Simulation summary

orthorhombic AlBiSr2S5 (Cmc2_1), at 600 K by r2SCAN → Λ_median of heat-carrying phonons 6.5 nm, median speed of heat-carrying phonons 1.9 km/s, median heat-carrier lifetime 3.5 ps
hexagonal GeSe by HSE06 + spin-orbit coupling → intrinsic Seebeck coefficient at 300 K -168 μV/K, intrinsic Seebeck coefficient at 600 K -114 μV/K, intrinsic Seebeck coefficient at 900 K -95 μV/K